First-principles data

amorphous ZnSnO3, one Ne atom, at one cell's lowest site, centred 2.29 Å from the nearest atom of the undisturbed glass, closest contact Ne to O 2.41 Å, at rest | r2SCAN+rVV10 (remark: a learned potential made the glass) | q_Bader(Ne) -0.05 e | max. glass-atom displacement 0.20 Å | ΔE_strain of the amorphous host 0.12 eV